Computed values

Q: What does r2SCAN meta-GGA give for K$_3$Al$_{12}$O$_4$N$_{10}$ (No. 111)?
A: The net moment is 0.00 μB per atom.